Task: estimate the GGA-PBE result for monoclinic Ta2NbCN2 (space group Pm, no. 6).
Answer: DOS within ~0.2 eV of EF 0.225 states/eV per atom